Simulation summary

- ordered Na0.75Li0.25HSe in #3: DFT-HSE06 transverse sound velocity v_t of the polycrystalline aggregate 1.186 km/s, θ_D from elastic constants 138.9 K